MgCd2WO6 (space group R3); HSE06; calculated band gap 4.1 eV
orthorhombic BaTiMnBi2O (space group No. 47); GGA-PBEsol (remark: doubtful: it relaxed to a cell whose proportions differ from the given one's by over 8%); longitudinal speed of sound in a polycrystal 3.528 km/s; transverse speed of sound in a polycrystal 1.860 km/s; elastic Debye temperature 218.2 K